Calculated properties

- ErRuGa₃ (Pm3̄m): DFT-r2SCAN real part of the dielectric function at 633 nm 2.5, imaginary part of the relative permittivity at 633 nm 26
- YNbSi (P4/nmm): DFT-r2SCAN real part of the dielectric function at 633 nm 7.5, imaginary part of the relative permittivity at 633 nm 19
- Zr₃RhPt₂Al₃ (P6̄2m): DFT-r2SCAN real part of the dielectric function at 633 nm 3.5, imaginary part of the relative permittivity at 633 nm 28
- HfCu2Ga2 (P4/nmm): DFT-r2SCAN real part of the dielectric function at 633 nm 0.91, imaginary part of the relative permittivity at 633 nm 16
- La₄ScMg₃ (P4/mmm): DFT-r2SCAN real part of the dielectric function at 633 nm -5.7, imaginary part of the relative permittivity at 633 nm 20
- Ca₂Pt₂Zn₃Ga (Cm): DFT-r2SCAN real part of the dielectric function at 633 nm -12, imaginary part of the relative permittivity at 633 nm 16
- YB₁₂ (Fm3̄m): DFT-r2SCAN real part of the dielectric function at 633 nm 8.4, imaginary part of the relative permittivity at 633 nm 5.3
- Ti₄ZnC₃ (P6₃/mmc): DFT-r2SCAN real part of the dielectric function at 633 nm 7.4, imaginary part of the relative permittivity at 633 nm 13
- La₂Ni₄GeSi₃ (P4̄m2): DFT-r2SCAN real part of the dielectric function at 633 nm 0.07, imaginary part of the relative permittivity at 633 nm 12
- YScHf₂N₄ (Imma): DFT-r2SCAN real part of the dielectric function at 633 nm -5.2, imaginary part of the relative permittivity at 633 nm 0.86
- Hf₃Co₂Cu (Cmmm): DFT-r2SCAN real part of the dielectric function at 633 nm 3.8, imaginary part of the relative permittivity at 633 nm 16
- Y₂Ru₃PtSi₄ (P4̄m2): DFT-r2SCAN real part of the dielectric function at 633 nm 4.8, imaginary part of the relative permittivity at 633 nm 15
- LaRuSn (Pnma): DFT-r2SCAN real part of the dielectric function at 633 nm 3.0, imaginary part of the relative permittivity at 633 nm 15
- YMg₃Pt₂ (Pmc2₁): DFT-r2SCAN real part of the dielectric function at 633 nm -8.4, imaginary part of the relative permittivity at 633 nm 18
- Y₂ScZrBi₄ (P2/m): r2SCAN+rVV10 real part of the dielectric function at 633 nm 10, imaginary part of the relative permittivity at 633 nm 17
- Cu₂PdSe₃ (C2/m): DFT-r2SCAN real part of the dielectric function at 633 nm -5.0, imaginary part of the relative permittivity at 633 nm 10